Simulation summary

## Ge2InSb2ScTe8 (R3m)
PET-OMat-S (machine-learned potential) results
remark: doubtful: it includes the strain energy of another functional's geometry
mixing energy relative to ScGeSbTe4 and InGeSbTe4 in the R3m structure: -0.676 meV/atom